Calculated properties

At the ωB97X-D3(BJ) level, gaseous Y(SH)3⁻ (doublet, anion of: tris(sulfanyl)yttrium) shows a center-to-ligand d_min(Y–S) of 2.590 Å, a longest Y–S distance from the central atom to a ligand of 2.602 Å, a smallest angle subtended at yttrium by two bonded sulfur atoms of 110 degrees and a maximum bond angle θ(S-Y-S) of 121 degrees.